Calculated properties

We ran r2SCAN+rVV10 on Na2CaHg (Pmmn) and found that its volume is 29.2 Å³/atom.
When O₅Sr₂W (No. 15) (without spin polarization) is calculated with DFT (r2SCAN), the volume is 13.6 Å³/atom.